Simulation summary

According to BEEF-vdW, hcp terbium metal (remark: 4f moments left out) has a m_spin(Tb) of 0.00 μB. Experiment gives it an ordered moment of 9.5 μB (hcp, for Tb, neutron diffraction).